| Crystal | System | Theory | Remark | Result |
|---|---|---|---|---|
| C40 NbSi2(0001) / 7 atomic planes of Ta-terminated rock-salt TaN(111) / C40 NbSi2(0001) junction | stack listed bottom to top, 3:7:3 surface unit cells, maximum strain 0.6%, twist between close-packed rows of successive crystals 17° then 17° | r2SCAN | an idealized interface | interfacial separation between TaN and the overlying NbSi2 2.30 Å; minimum N-Si distance at the interface between the TaN and the upper NbSi2 3.43 Å; minimum N-Nb distance at the interface between the TaN and the upper NbSi2 3.77 Å; minimum Ta-Si distance at the interface between the TaN and the upper NbSi2 2.48 Å; minimum Ta-Nb distance at the interface between the TaN and the upper NbSi2 2.68 Å |
| (0001)/(111)-oriented Re(hcp)/Ir(fcc) interface | ordered bottom → top, strained ≤0.7%, close-packed directions in parallel | r2SCAN | an idealized interface | vertical distance between the facing atomic planes of Re below and Ir above 2.15 Å; d_min(Re–Ir) across the lower Re/upper Ir interface 2.67 Å |
| C54 TiSi2(001) / 7 atomic planes of N-terminated rock-salt TaN(111) / C54 TiSi2(001) junction | bottom → top, 3:7:3 in-plane cells, strain ε_max = 0.4%, twist between close-packed rows θ12 = 18° and θ23 = 18°, a < b < c | r2SCAN | an idealized interface | interfacial separation between TaN and the overlying TiSi2 1.66 Å; minimum N-Si distance at the interface between the TaN and the upper TiSi2 1.82 Å; minimum N-Ti distance at the interface between the TaN and the upper TiSi2 1.99 Å; minimum Ta-Si distance at the interface between the TaN and the upper TiSi2 2.69 Å; minimum Ta-Ti distance at the interface between the TaN and the upper TiSi2 2.90 Å |
| the fcc Cu(111) / Os2Al3-type Ru2Al3(110) junction | listed from the bottom up, matched at 12:2 surface cells, strained by up to 2.6%, each crystal's close-packed rows turned from the last one's by 11° | r2SCAN | an idealized interface | d⊥ between lower Cu and upper Ru2Al3 2.23 Å; d_min(Cu–Al) across the lower Cu/upper Ru2Al3 interface 2.43 Å; d_min(Cu–Ru) across the lower Cu/upper Ru2Al3 interface 2.45 Å |
| the fcc Ir(111) / 1 atomic plane of rock-salt TiN(001) / fcc Ir(111) junction | listed from the bottom up, matched at 16:11:16 surface cells, strained by up to 2.4%, each crystal's close-packed rows turned from the last one's by 4° then 4°, the two leads aligned | r2SCAN | an idealized interface | d_int (TiN to upper Ir) 2.44 Å; smallest nitrogen-iridium distance between the TiN and the upper Ir 2.07 Å; smallest titanium-iridium distance between the TiN and the upper Ir 2.58 Å |
| fcc-Cu(111)/CsCl-structured NiAl(110) heterointerface | written bottom/top, 16:8 surface unit cells matched, mismatch strain up to 2.6%, each crystal twisted by 10° from the previous one (close-packed rows) | r2SCAN | an idealized interface | d⊥ between lower Cu and upper NiAl 2.17 Å; d_min(Cu–Al) across the lower Cu/upper NiAl interface 2.37 Å; d_min(Cu–Ni) across the lower Cu/upper NiAl interface 2.36 Å |
| the Si-terminated fluorite CoSi2(111) / C54 TiSi2(001) junction | listed from the bottom up, matched at 7:4 surface cells, strained by up to 2.3%, each crystal's close-packed rows turned from the last one's by 10°, with a the shortest axis and c the longest | r2SCAN | an idealized interface | interlayer spacing (between the lower CoSi2 and the upper TiSi2) 1.60 Å; shortest Si-Si distance (between the lower CoSi2 and the upper TiSi2) 2.39 Å; smallest nearest-neighbour Si–Ti separation between the lower CoSi2 and upper TiSi2 crystals 2.45 Å; smallest nearest-neighbour Co–Si separation between the lower CoSi2 and upper TiSi2 crystals 2.26 Å; smallest nearest-neighbour Co–Ti separation between the lower CoSi2 and upper TiSi2 crystals 2.67 Å |
| the hcp Ru(0001) / 4 atomic planes of rock-salt HfN(001) / hcp Ru(0001) junction | listed from the bottom up, matched at 5:3:5 surface cells, strained by up to 2.3%, each crystal's close-packed rows turned from the last one's by 14° then 14° | r2SCAN | an idealized interface | d_int (HfN to upper Ru) 2.50 Å; smallest nitrogen-ruthenium distance between the HfN and the upper Ru 2.34 Å; smallest hafnium-ruthenium distance between the HfN and the upper Ru 2.56 Å |
| interface of fcc Cu and I4/mmm Pt2Si with Cu(111) ∥ Pt2Si(112) | written bottom/top, 16:4 surface unit cells matched, mismatch strain up to 2.4%, each crystal twisted by 10° from the previous one (close-packed rows) | r2SCAN | an idealized interface | d⊥ between lower Cu and upper Pt2Si 2.20 Å; d_min(Cu–Si) across the lower Cu/upper Pt2Si interface 2.38 Å; d_min(Cu–Pt) across the lower Cu/upper Pt2Si interface 2.46 Å |
| C11b WSi2(110) / 4 atomic planes of bcc Ta(110) / C11b WSi2(110) junction | stack listed bottom to top, 3:7:3 surface unit cells, maximum strain 1.9%, twist between close-packed rows of successive crystals 6° then 6° | r2SCAN | an idealized interface | interlayer spacing (between the lower WSi2 and the Ta) 2.32 Å; shortest Si–Ta distance across the interface between the lower WSi2 and the Ta layer 2.62 Å; shortest W–Ta distance across the interface between the lower WSi2 and the Ta layer 2.74 Å |
| bcc W(110) / 7 atomic planes of Ta-terminated rock-salt TaN(111) / fcc Cu(111) junction | stack listed bottom to top, 10:9:12 surface unit cells, maximum strain 4.1%, twist between close-packed rows of successive crystals 0° then 29° | r2SCAN | an idealized interface; a lower structure may exist | d_int (TaN to upper Cu) 2.26 Å; smallest nitrogen-copper distance between the TaN and the upper Cu 3.47 Å; smallest tantalum-copper distance between the TaN and the upper Cu 2.50 Å |
| MnP-type NiSi(010) / 4 atomic planes of hcp Ru(0001) / MnP-type NiSi(010) junction | stack listed bottom to top, 3:13:3 surface unit cells, maximum strain 2.8%, twist between close-packed rows of successive crystals 3° then 3° | r2SCAN | an idealized interface; a lower structure may exist | interlayer spacing (between the lower NiSi and the Ru) 2.07 Å; shortest Si–Ru distance across the interface between the lower NiSi and the Ru layer 2.36 Å; shortest Ni–Ru distance across the interface between the lower NiSi and the Ru layer 2.46 Å |
| D023 Al3Zr(114) / 7 atomic planes of Ta-terminated rock-salt TaN(111) / D023 Al3Zr(114) junction | layers given from bottom to top, coincidence supercell of 1:7:1 surface cells, strain ≤ 3.5%, close-packed directions rotated by 26° then 26° from one crystal to the next, both leads in the same orientation | r2SCAN | an idealized interface | interfacial separation between TaN and the overlying Al3Zr 2.39 Å; minimum N-Al distance at the interface between the TaN and the upper Al3Zr 3.50 Å; minimum Ta-Al distance at the interface between the TaN and the upper Al3Zr 2.64 Å; minimum Ta-Zr distance at the interface between the TaN and the upper Al3Zr 2.87 Å |
| hcp Ru(0001) / Pnma Rh2Si(010) junction | written bottom/top, 12:2 surface unit cells matched, mismatch strain up to 2.4%, each crystal twisted by 3° from the previous one (close-packed rows) | r2SCAN | an idealized interface | d⊥ between lower Ru and upper Rh2Si 2.19 Å; d_min(Ru–Si) across the lower Ru/upper Rh2Si interface 2.46 Å; d_min(Ru–Rh) across the lower Ru/upper Rh2Si interface 2.54 Å |
| the fcc Rh(111) / CsCl-type NiAl(110) junction | listed from the bottom up, matched at 13:7 surface cells, strained by up to 0.8%, close-packed rows parallel | r2SCAN | an idealized interface | d⊥ between lower Rh and upper NiAl 2.13 Å; d_min(Rh–Al) across the lower Rh/upper NiAl interface 2.45 Å; d_min(Rh–Ni) across the lower Rh/upper NiAl interface 2.53 Å |
| (0001)/(111)-oriented Ru(hcp)/Ir(fcc) interface | ordered bottom → top, strained ≤0.3%, close-packed directions in parallel | r2SCAN | an idealized interface | vertical distance between the facing atomic planes of Ru below and Ir above 2.17 Å; d_min(Ru–Ir) across the lower Ru/upper Ir interface 2.68 Å |